Computed values

Q: What does r²SCAN give for YMnRuC2 in I-4m2?
A: The DOS(EF) is 0.41 per eV per atom.

Task: estimate the r²SCAN result for CoRh5Ir6 in Immm.
Answer: DOS(EF) 1.03 per eV per atom

Task: estimate the r²SCAN result for La₂IrCu in #38.
Answer: DOS(EF) 0.83 per eV per atom

Q: What does r²SCAN give for CaNi₄Zn₈ in #139?
A: The DOS(EF) is 0.42 per eV per atom.

Q: What does r²SCAN give for TaCoIr₂ in #123?
A: The DOS(EF) is 0.47 per eV per atom.

Task: estimate the r²SCAN result for Mg2IrZn in Cmcm.
Answer: DOS(EF) 0.32 per eV per atom

Task: estimate the r2SCAN+U result for Ce₃AmV₄O₁₆ in #115.
Answer: DOS(EF) 0.47 per eV per atom

Task: estimate the r²SCAN result for HfMo₂Mn₉ in #8.
Answer: DOS(EF) 0.70 per eV per atom

Q: What does r²SCAN give for Ti₄Cr₂Al₃C₃ in #15?
A: The DOS(EF) is 0.39 per eV per atom.

Q: What does r²SCAN give for HoCuSb₂ in #129?
A: The DOS(EF) is 0.30 per eV per atom.

Task: estimate the r²SCAN result for Hf2CrRh in P4/mmm.
Answer: DOS(EF) 0.49 per eV per atom

Q: What does r²SCAN give for Ca₂Mg₃Ga₂ in #12?
A: The DOS(EF) is 0.43 per eV per atom.

Task: estimate the r²SCAN result for Mn₃CuAl₄ in #123.
Answer: DOS(EF) 0.33 per eV per atom

Q: What does r²SCAN give for Ra₄YIr₃O₁₂ in #166?
A: The DOS(EF) is 0.37 per eV per atom.

Task: estimate the r2SCAN+rVV10 result for TiSbSe₄ in #12.
Answer: DOS(EF) 0.36 per eV per atom

Q: What does r²SCAN give for La₂PtSn₃ in #8?
A: The DOS(EF) is 0.36 per eV per atom.